KTbZnO3 (Cmcm)
functional: r2SCAN
remark: 4f levels left out
calculated bandgap: 3.30 eV

GeSb3Te6 (P21/m)
functional: HSE06
calculated bandgap: 0.00 eV

Ca3HgO4 (Pmmn)
functional: HSE06
calculated bandgap: 1.80 eV

CuRhSnS4 (P4122)
functional: r2SCAN
calculated bandgap: 1.39 eV